First-principles data

At the HSE06 level, trigonal Al3PtNi2 (space group P3m1) (-0.5% biaxial strain in the (10-10) plane) shows a density of states within about 0.2 eV of the Fermi level of 0.338 states/eV per atom, an energy relative to the unstrained cell of 0.229 meV/atom and a mean in-plane stress, positive in tension of -0.926 GPa.
According to r2SCAN-L, tetragonal Nb3Ge2 (space group P4/mbm) has a density of states within about 0.2 eV of the Fermi level of 0.595 states/eV per atom.
At the PBEsol level, cubic AlFeRuRe (space group F-43m) (on the lattice of MnRuFeAl) shows a density of states within about 0.2 eV of the Fermi level of 0.940 states/eV per atom, a mean Fermi velocity of 2.259 10⁵ m/s, a spin polarisation near the Fermi level of 70.27 %, a shear modulus (Hill average) of 54.65 GPa, a Young's modulus (Hill average) of 156.4 GPa and an elastic constant C12 of 373.9 GPa.
At the LDA level, Li3AsSe4 (space group P-43m) shows a density of states within about 0.2 eV of the Fermi level of 0.374 states/eV per atom.
According to OFR2, tetragonal FeLaCN (space group P4/nmm) (at 15 GPa) has a density of states within about 0.2 eV of the Fermi level of 0.375 states/eV per atom.
At the r2SCAN level, trigonal InPd6La2 (space group P-3m1) (remark: doubtful) shows a density of states within about 0.2 eV of the Fermi level of 0.336 states/eV per atom.
According to r2SCAN, Ge5Si4C (space group Imm2) (+1.5% biaxial strain in the (001) plane) has a density of states within about 0.2 eV of the Fermi level of 0.034 states/eV per atom, an energy relative to the unstrained cell of 4.496 meV/atom and a mean in-plane stress, positive in tension of 2.537 GPa.
At the mBEEF level, tetragonal SnCu2BaGe (space group I4mm) (+2.4% biaxial strain in the (001) plane, other dimensions held) shows a density of states within about 0.2 eV of the Fermi level of 0.404 states/eV per atom.
At the r2SCAN level, rhombohedral Mo2NbTiO6 (space group R3) (at 10 GPa) shows a density of states within about 0.2 eV of the Fermi level of 0.276 states/eV per atom, a spin polarisation near the Fermi level of -70.56 % and a largest spin moment on one atom of 1.715 μB.
At the r2SCAN level, rhombohedral cobalt (space group R-3m) shows a density of states within about 0.2 eV of the Fermi level of 0.828 states/eV per atom, a mean Fermi velocity of 3.700 10⁵ m/s, a spin polarisation near the Fermi level of -69.55 %, a shear modulus (Hill average) of 90.64 GPa, a Young's modulus (Hill average) of 239.0 GPa and an elastic constant C11 of 349.3 GPa. Measurements on Co (P63/mmc) find a shear modulus of 76.5 GPa and a Young's modulus of 211 GPa (modulus in tension).
According to r2SCAN+rVV10, tetragonal AgPd3Sc2 (space group P4mm) (+2% biaxial strain in the (001) plane, other dimensions held) has a density of states within about 0.2 eV of the Fermi level of 0.564 states/eV per atom.
According to TPSS, monoclinic RuKO3 (space group P2_1/m) has a density of states within about 0.2 eV of the Fermi level of 0.434 states/eV per atom, a spin polarisation near the Fermi level of 92.96 % and a largest spin moment on one atom of 0.601 μB.
At the HSEsol level, Hf5Pb (space group Cmmm) (on the lattice of Nb5Pb) shows a density of states within about 0.2 eV of the Fermi level of 0.925 states/eV per atom.
At the r2SCAN+rVV10 level, Ag6Au2In (space group Immm) (on the lattice of Cu2Ag6In) shows a density of states within about 0.2 eV of the Fermi level of 0.256 states/eV per atom.
At the WC level, tetragonal ordered Al0.5Ga0.5AsN2 (space group I-4) shows a density of states within about 0.2 eV of the Fermi level of 0.238 states/eV per atom.
At the PBEsol level, hexagonal PtZr3Hf3Sb2 (space group P-62m) (+1% biaxial strain in the (0001) plane) shows a density of states within about 0.2 eV of the Fermi level of 0.560 states/eV per atom, an energy relative to the unstrained cell of 3.071 meV/atom and a mean in-plane stress, positive in tension of 2.369 GPa.
At the OFR2 level, cubic NiRhMnHf (space group F-43m) shows a density of states within about 0.2 eV of the Fermi level of 0.796 states/eV per atom, a mean Fermi velocity of 3.880 10⁵ m/s, a spin polarisation near the Fermi level of -8.84 % and a largest spin moment on one atom of 3.816 μB.
At the LDA level, hexagonal aluminum diboride (space group P6/mmm) shows a density of states within about 0.2 eV of the Fermi level of 0.120 states/eV per atom.
According to rev-vdW-DF2, trigonal PtSnNbS6 (space group P3m1) (at 4 GPa) has a density of states within about 0.2 eV of the Fermi level of 0.271 states/eV per atom.
At the BLYP level, CrCo2Te4 (space group C2/m) shows a density of states within about 0.2 eV of the Fermi level of 0.661 states/eV per atom, a spin polarisation near the Fermi level of 7.73 % and a largest spin moment on one atom of 2.782 μB.
At the rSCAN level, Cu3SbSe4 (space group I-42m) (+2% uniaxial strain along [001]) shows a density of states within about 0.2 eV of the Fermi level of 0.258 states/eV per atom.
At the optB88-vdW level, monoclinic TaTi2SiGe5 (space group C2) shows a density of states within about 0.2 eV of the Fermi level of 0.333 states/eV per atom.
At the r2SCAN level, orthorhombic MoTiGe4 (space group F222) shows a density of states within about 0.2 eV of the Fermi level of 0.416 states/eV per atom.
At the PBEsol level, hexagonal ZnCaGe (space group P6_3/mmc) shows a density of states within about 0.2 eV of the Fermi level of 0.202 states/eV per atom, a shear modulus (Hill average) of 43.22 GPa, a Young's modulus (Hill average) of 102.8 GPa, an elastic constant C11 of 152.5 GPa, an elastic constant C12 of 36.19 GPa and an elastic constant C13 of 28.87 GPa.
At the PBEsol level, tetragonal TaFeSr2O6 (space group P4/mmm) (+3% biaxial strain in the (001) plane, other dimensions held) shows a density of states within about 0.2 eV of the Fermi level of 0.260 states/eV per atom, a spin polarisation near the Fermi level of -42.73 %, a largest spin moment on one atom of 3.316 μB, an energy relative to the unstrained cell of 25.78 meV/atom and a mean in-plane stress, positive in tension of 10.67 GPa.
According to r2SCAN, Y4Rh3Pt (space group P4/mmm) (+1% biaxial strain in the (110) plane) has a density of states within about 0.2 eV of the Fermi level of 0.486 states/eV per atom and a mean in-plane stress, positive in tension of 1.577 GPa.
According to PBEsol, Mo4N3 (space group I4/mmm) has a density of states within about 0.2 eV of the Fermi level of 0.889 states/eV per atom.
At the r2SCAN level, orthorhombic AlCuAgPt (space group Pmmm) shows a density of states within about 0.2 eV of the Fermi level of 0.339 states/eV per atom and a mean Fermi velocity of 7.815 10⁵ m/s.
According to HSE06, rhombohedral Sc2SbBi (space group R-3m) has a density of states within about 0.2 eV of the Fermi level of 0.123 states/eV per atom.
At the PBEsol level, La2CrCo3P4 (space group P-4m2) (remark: doubtful) shows a density of states within about 0.2 eV of the Fermi level of 0.460 states/eV per atom.
According to optB88-vdW, orthorhombic MoNbB2 (space group Amm2) (on the lattice of CrMoB2) has a density of states within about 0.2 eV of the Fermi level of 0.338 states/eV per atom and a mean Fermi velocity of 6.252 10⁵ m/s.
According to LDA, cubic Pt3Mo (space group Pm-3m) (-1.5% biaxial strain in the (001) plane) has a density of states within about 0.2 eV of the Fermi level of 1.496 states/eV per atom and a largest spin moment on one atom of 0.001 μB.